Crystal; Symmetry; System; Theory; Remark; Phonon heat conductivity at a temperature of 200 K [W/mK]; Phonon heat conductivity at a temperature of 400 K [W/mK]; Phonon heat conductivity at a temperature of 600 K [W/mK]
zincblende Ge0.5Si0.5; F-43m; Sn(Ge), ordered model, charge q = 0, n_def = 1×10²⁰ cm⁻³; r2SCAN + T-matrix and Boltzmann transport; "this method missed its lab check; the real, disordered material conducts heat much less well"; 102; 56.5; 40.6
ZnSe; -; B on the Zn site, q = +1, defect density 1×10²⁰ cm⁻³, without phonon-carrier scattering; HSE06 (partly with r2SCAN force constants) + T-matrix and Boltzmann transport; "the same calculation in r2SCAN missed its lab check on dopants that give free carriers; the defect's scattering is probably a little low"; 20.2; 10.4; 6.69